According to r2SCAN+U shifted to the HSE06 gap, MnTa2(P2O7)3 (P21/c) has a refractive index for 589 nm light polarised at an angle of 20° to the a-axis of 1.73, a refractive index n$_b$ at 589 nm of 1.74 and a refractive index (589 nm, 42° from c) of 1.77. According to r2SCAN+rVV10 shifted to the HSE06 gap, RbAsSe$_3$ (P2$_1$, no. 4) has a refractive index n$_b$ at 589 nm of 2.80, a refractive index (589 nm, 21° from c) of 2.93 and a refractive index for 589 nm light polarised at an angle of 31° to the a-axis of 3.60. According to r2SCAN shifted to the HSE06 gap with spin–orbit coupling, LiTl$_2$Np$_3$O$_{12}$ (R$\bar{3}$m, no. 166) has a n$_o$(589 nm) of 2.44 and a n$_c$(589 nm) of 2.17. At the r2SCAN+rVV10 shifted to the HSE06 gap level, CsTl$_2$NbS$_4$ (I$\bar{4}$2m, no. 121) shows a n$_o$(589 nm) of 2.68 and a n$_c$(589 nm) of 2.40.